Al(CH$_{3}$)$_{3}$(a) + MoO$_{2}$I$_{2}$(a) → Al(CH$_{3}$)$_{3}$I(a) + MoO$_{2}$I(a) on a Mo(110) surface by harmonic transition-state theory on rev-vdW-DF2 (remark: this method missed its lab check on barriers; an adsorbate has partly split; a pose with a barely broken bond is lower; a bond is so stretched that an adsorbate may be little more than its pieces; close to its periodic image, so may depend on the cell's size; only an estimate, as no saddle converged) → log10 of the reverse rate constant in s⁻¹ at 300 °C, per site at unit coverages 8.3